Calculated properties

Q: What does r2SCAN meta-GGA give for the (100) surface of calcium nitride (Ca3N2) in Pbca, orthorhombic?
A: The surface energy is 1.1 J/m².

Q: What does r2SCAN+rVV10 give for the (001) Sr2CdBiAs surface in Cmc2_1, orthorhombic (remark: may be polar)?
A: The surface energy is 0.7 J/m².

Task: estimate the r2SCAN+rVV10 result for the (010) surface of LiAlF4 in P21/c.
Answer: surface energy 0.9 J/m²

Q: What does r2SCAN meta-GGA give for the (105) HfZrCu surface in I4mm, tetragonal?
A: The surface energy is 1.9 J/m².

Task: estimate the r2SCAN+rVV10 result for the (001) Ca4Sb2S surface in I-42d, tetragonal (remark: perhaps lowered by a distortion).
Answer: surface energy 0.8 J/m²

Task: estimate the r2SCAN meta-GGA result for the (10-1) Zr9S2 surface in P2_1/c, monoclinic.
Answer: surface energy 1.7 J/m²

Task: estimate the r2SCAN+rVV10 result for the (0001) 1T-palladium ditelluride surface.
Answer: surface energy 0.4 J/m²

Q: What does r2SCAN meta-GGA give for the (111) surface of LiInPb2 in P4/mmm?
A: The surface energy is 0.3 J/m².

Task: estimate the r2SCAN meta-GGA result for the (10-4) Cs2Ag surface in P2_1/m, monoclinic.
Answer: surface energy 0.1 J/m²

Task: estimate the r2SCAN meta-GGA result for the (01-12) Pt5Al2O4 surface in P-3m1, trigonal.
Answer: surface energy 1.6 J/m²

Q: What does r2SCAN+rVV10 give for the (111) BiZnAlSe4 surface in P4/nnc, tetragonal (remark: perhaps lowered by a distortion)?
A: The surface energy is 0.4 J/m².

Q: What does r2SCAN meta-GGA give for the (10-10) surface of tungsten phosphide (WP) in P-6m2, hexagonal?
A: The surface energy is 2.2 J/m².